{"formula": "the first transition state in the aqueous cleavage of the Si-O bond of Si(CH3)3-OSiH3 (a cluster model of a low-k organosilicate) by HF2⁻", "case": "3 further explicit waters, etchant at 1 mol/L, associative path; at this point: Si-F forms", "xc": "ωB97M-V/SMD//B3LYP-D4", "Wiberg bond order between the central Si and the leaving O": 0.51, "IAO partial charge of the central Si [e]": 1.52, "IAO charge on the leaving O [e]": -0.97, "Si-F Wiberg bond order (forming bond)": 0.18}
{"formula": "bare amorphous Al₂O₃ surface", "case": "bis(ethylcyclopentadienyl)ruthenium adsorbed on a full inhibitor layer of (dimethylamino)trimethylsilane (bound by SiMe3(NMe2) → SiC4H12N* + CH3*; 0.9 per nm²), slab cell with a surface area of 1.11 nm²", "xc": "transition-state theory on rev-vdW-DF2//r²SCAN+rVV10", "remark": "not checked against measurements; one patch of a glass that a learned potential made; with estimated vibrations", "Ea(molecular desorption, 250 °C) in the Arrhenius rate law [eV]": 1.00, "lg(k_des/s⁻¹), molecular desorption, T = 150 °C": 6.3, "lg(k_des/s⁻¹), molecular desorption, T = 250 °C": 8.6, "lg(k_des/s⁻¹), molecular desorption, T = 350 °C": 10.1}
{"formula": "BN", "sg": "F4̄3m", "case": "under (111)[112̄] shear, all other stress components relaxed", "xc": "DFT (PBEsol)", "τ_true(γ = 1.4%) [GPa]": 4.73, "τ_true(γ = 3.5%) [GPa]": 11.5, "τ_true(γ = 7%) [GPa]": 22.0, "τ_true(γ = 10.5%) [GPa]": 31.3, "τ_true(γ = 14%) [GPa]": 39.5, "τ_true(γ = 17.5%) [GPa]": 46.6}
{"formula": "tetragonal ZrO₂:Sn (P42/nmc, Sn at 37.5% of cations)", "case": "no applied stress, one SQS realization with cell contents Zr₂₀Sn₁₂O₆₄", "xc": "HSE06 hybrid DFT", "remark": "not checked against measurements; the tetragonal cell is distorted, and is tetragonal only on average", "shortest pseudocubic lattice parameter [Å]": 5.068, "intermediate pseudocubic lattice constant [Å]": 5.072, "longest edge of the pseudocubic cell [Å]": 5.412}
{"formula": "low-density a-InGaZnO₄ (ρ = 4.75 g/cm³)", "case": "Ga atom (neighbours O at 1.83, 1.86 and 1.91 Å; nearest metal Ga at 3.18 Å; 2.68 Å from the defect) with the most spin in its sphere at an O vacancy holding one H (charge 0; as H on metal; the missing O was bonded to 2 Ga and 1 Zn; nearest metals Zn at 1.7 Å, Ga at 1.7 Å, Ga at 2.7 Å, Ga at 3.6 Å and In at 3.8 Å)", "xc": "HSE06 on r²SCAN geometries", "remark": "not checked against measurements; a learned potential made the glass; it may ionize in a larger cell; this method's Ga and In couplings were 30 to 70% too small in two measured radicals; the isotropic part lacks core polarization; this form is never the stable one in HSE06", "A_iso(⁶⁹Ga) [MHz]": 1968, "⁶⁹Ga hyperfine tensor principal component with the smallest absolute value [MHz]": 1912, "intermediate-magnitude ⁶⁹Ga A-tensor principal component [MHz]": 1913, "principal value of A(⁶⁹Ga) with the largest magnitude [MHz]": 2078}
{"formula": "subsurface O migration toward the Si-terminated (111) surface of TiSi₂ (C54)", "case": "axes a < b < c, the most weakly bound atom of an adsorbed layer of 10.3 O atoms/nm² (7 per cell), with the others left on the surface, from its most stable site 2.15 to 4.3 Å deep to that up to 2.15 Å deep", "xc": "BEEF-vdW + harmonic transition-state theory on rescaled rev-vdW-DF2 geometries and vibrations", "remark": "not checked against measurements; the clean surface is partly reconstructed; rough, as the saddle is mainly a motion of other atoms", "rate constant at 200 °C expressed as log₁₀(k/s⁻¹)": 10.9, "rate constant at 300 °C expressed as log₁₀(k/s⁻¹)": 11.3, "rate constant at 400 °C expressed as log₁₀(k/s⁻¹)": 11.5}
{"formula": "amorphous In-Ga-Zn oxide (In:Ga:Zn = 4:2:3)", "case": "O atom (bonded to 3 In and 1 Zn at 2.07 to 2.45 Å), defect-free, quenched sample 3", "xc": "r²SCAN with semicore states", "remark": "such values missed their lab check; a learned potential made the glass", "¹⁷O QCC (C_Q) [MHz]": 4.27}
{"formula": "intermetallic BaAg₅", "sg": "P6/mmm", "case": "(101̄0) single crystal, in-plane transport perpendicular to [0001], fully diffuse surface scattering (p = 0)", "xc": "r²SCAN + a Boltzmann size-effect model", "remark": "not checked against measurements; its bulk resistivity comes from a calculation that missed its lab check", "square-wire resistivity at 295 K and 5 nm linewidth [μΩ·cm]": 77.4, "square-wire resistivity at 295 K and 10 nm linewidth [μΩ·cm]": 58.3, "square-wire resistivity at 295 K and 20 nm linewidth [μΩ·cm]": 47.9}
{"formula": "a-InZnO (In:Zn = 1:3)", "case": "O atom (neighbours Zn at 1.98 Å (which has 4 O), Zn at 2.09 Å (4 O), In at 2.13 Å (5 O), In at 2.14 Å (5 O)), lower-energy rearrangement of defect-free quenched sample 3, with a broadening of 1 eV, photon energies calibrated to the peak measured for ZnO", "xc": "LAK with a full core hole on r²SCAN geometries", "remark": "not checked against measurements; a learned potential made the glass", "O K-edge absorption intensity at the top of peak 1 of 4 (as a cross section) [Mb]": 0.73, "X-ray absorption cross-section σ at the 2nd of 4 O K-edge peaks [Mb]": 0.90, "O K-edge XAS peak height (absolute cross section, 3rd of 4 peaks) [Mb]": 0.95, "cross section at the 4th of 4 maxima in the O K-edge XANES [Mb]": 0.36}
{"formula": "gaseous Bi(iBu)3", "xc": "PBE0-D3(BJ)", "Bi-C internuclear separation (center-ligand) [Å]": 2.269, "IAO charge on the central Bi [e]": 0.63, "q(Bi) of the central atom from Bader analysis [e]": 0.89}
{"formula": "gas-phase dissociation BMe(AsH3) → BMe + AsH3", "xc": "CCSD(T)//ωB97X-D3(BJ)", "remark": "not checked against measurements; a ground state's spin is unsure", "BDE at 0 K [eV]": 0.01}
{"formula": "second transition state in the aqueous cleavage of the Y-O bond of Y(OH)2(H2O)-OSi(OH)3 (a cluster model of a silicate of Y) by H2O2 (keeping its O-O bond)", "case": "3 further explicit waters, etchant at 1 mol/L, a path on which the metal first binds the new group; at this point: 2 H transfers", "xc": "B3LYP-D4/C-PCM", "Y–O distance to the leaving group [Å]": 2.218, "modulus of the imaginary frequency ωi [cm⁻¹]": 778}